| compound | symmetry | method | result |
|---|---|---|---|
| La3SeS2 | #71 | r²SCAN+rVV10 | average QTAIM atomic volume of La 22.9 Å^3; average QTAIM atomic volume of Se 31.6 Å^3; average QTAIM atomic volume of S 28.4 Å^3 |
| V2W4Mo | P1 | DFT-r2SCAN | average QTAIM atomic volume of V 10.5 Å^3; average QTAIM atomic volume of W 17.2 Å^3; average QTAIM atomic volume of Mo 15.6 Å^3 |
| La2SiO4CN2 | #2 | DFT-r2SCAN | average QTAIM atomic volume of La 18.5 Å^3; average QTAIM atomic volume of Si 2.8 Å^3; average QTAIM atomic volume of C 6.6 Å^3; average QTAIM atomic volume of O 15.2 Å^3; average QTAIM atomic volume of N 16.8 Å^3 |
| AlMn5Ta2B2 | #127 | DFT-r2SCAN | average QTAIM atomic volume of Ta 13.7 Å^3; average QTAIM atomic volume of Mn 12.2 Å^3; average QTAIM atomic volume of Al 9.4 Å^3; average QTAIM atomic volume of B 9.4 Å^3 |
| Y8PtP3Te4 | R-3m | r²SCAN+rVV10 | average QTAIM atomic volume of Y 15.9 Å^3; average QTAIM atomic volume of Pt 35.6 Å^3; average QTAIM atomic volume of P 31.9 Å^3; average QTAIM atomic volume of Te 39.6 Å^3 |
| EuKBr3 | #63 | r²SCAN+rVV10 | average QTAIM atomic volume of K 21.9 Å^3; average QTAIM atomic volume of Eu 21.1 Å^3; average QTAIM atomic volume of Br 41.9 Å^3 |
| LaBaS2 | #166 | r²SCAN+rVV10 | average QTAIM atomic volume of Ba 27.4 Å^3; average QTAIM atomic volume of La 22.8 Å^3; average QTAIM atomic volume of S 31.5 Å^3 |
| C15H12ClN3O | #2 | r²SCAN+rVV10 | average QTAIM atomic volume of C 9.7 Å^3; average QTAIM atomic volume of H 6.1 Å^3; average QTAIM atomic volume of O 18.3 Å^3; average QTAIM atomic volume of N 13.1 Å^3; average QTAIM atomic volume of Cl 28.7 Å^3 |
| Ni5Y2C3 | #127 | DFT-r2SCAN | average QTAIM atomic volume of Y 14.3 Å^3; average QTAIM atomic volume of Ni 13.7 Å^3; average QTAIM atomic volume of C 9.9 Å^3 |
| PtCoV2 | #123 | DFT-r2SCAN | average QTAIM atomic volume of V 9.9 Å^3; average QTAIM atomic volume of Co 12.3 Å^3; average QTAIM atomic volume of Pt 19.4 Å^3 |
| AuCsI2Cl | #139 | r²SCAN+rVV10 | average QTAIM atomic volume of Cs 40.6 Å^3; average QTAIM atomic volume of Au 22.4 Å^3; average QTAIM atomic volume of I 44.2 Å^3; average QTAIM atomic volume of Cl 33.1 Å^3 |
| AgPdCrO4 | Imma | r²SCAN+U | average QTAIM atomic volume of Ag 18.6 Å^3; average QTAIM atomic volume of Pd 11.9 Å^3; average QTAIM atomic volume of Cr 8.0 Å^3; average QTAIM atomic volume of O 11.2 Å^3 |
| GaAuTi6 | #200 | DFT-r2SCAN | average QTAIM atomic volume of Ti 13.3 Å^3; average QTAIM atomic volume of Au 27.5 Å^3; average QTAIM atomic volume of Ga 23.4 Å^3 |
| Pt4CuZn | P4/mmm | DFT-r2SCAN | average QTAIM atomic volume of Pt 16.5 Å^3; average QTAIM atomic volume of Cu 10.0 Å^3; average QTAIM atomic volume of Zn 9.9 Å^3 |
| CrLa4OSe6 | #31 | DFT-r2SCAN | average QTAIM atomic volume of La 21.0 Å^3; average QTAIM atomic volume of Cr 12.9 Å^3; average QTAIM atomic volume of O 13.8 Å^3; average QTAIM atomic volume of Se 30.7 Å^3 |
| BiHgBa2P | #11 | r²SCAN+rVV10 | average QTAIM atomic volume of Ba 30.6 Å^3; average QTAIM atomic volume of Hg 32.2 Å^3; average QTAIM atomic volume of Bi 51.6 Å^3; average QTAIM atomic volume of P 35.7 Å^3 |
| TlTm(SO4)2 | C2/m | DFT-r2SCAN | average QTAIM atomic volume of Tl 31.7 Å^3; average QTAIM atomic volume of Tm 12.3 Å^3; average QTAIM atomic volume of S 3.5 Å^3; average QTAIM atomic volume of O 17.1 Å^3 |
| TiMnGa | P63/mmc | DFT-r2SCAN | average QTAIM atomic volume of Ti 11.5 Å^3; average QTAIM atomic volume of Mn 15.1 Å^3; average QTAIM atomic volume of Ga 18.5 Å^3 |
| Zn7Cu2Ca3 | #166 | DFT-r2SCAN | average QTAIM atomic volume of Ca 14.2 Å^3; average QTAIM atomic volume of Cu 16.5 Å^3; average QTAIM atomic volume of Zn 19.7 Å^3 |
| Bi2ScLiCs2 | #72 | r²SCAN+rVV10 | average QTAIM atomic volume of Cs 42.8 Å^3; average QTAIM atomic volume of Li 4.6 Å^3; average QTAIM atomic volume of Sc 14.6 Å^3; average QTAIM atomic volume of Bi 61.8 Å^3 |
| Au3Cu2Pd3 | #47 | DFT-r2SCAN | average QTAIM atomic volume of Pd 15.3 Å^3; average QTAIM atomic volume of Cu 11.2 Å^3; average QTAIM atomic volume of Au 17.5 Å^3 |
| PbSCl | C2/m | r²SCAN+rVV10 | average QTAIM atomic volume of Pb 24.8 Å^3; average QTAIM atomic volume of S 25.8 Å^3; average QTAIM atomic volume of Cl 31.0 Å^3 |
| anti-Th3P4-type Bi3Nd4 | - | r²SCAN+rVV10 | average QTAIM atomic volume of Nd 24.2 Å^3; average QTAIM atomic volume of Bi 42.4 Å^3 |
| Ni3CoZr2Si4 | #115 | DFT-r2SCAN | average QTAIM atomic volume of Zr 13.6 Å^3; average QTAIM atomic volume of Co 13.2 Å^3; average QTAIM atomic volume of Ni 14.3 Å^3; average QTAIM atomic volume of Si 12.9 Å^3 |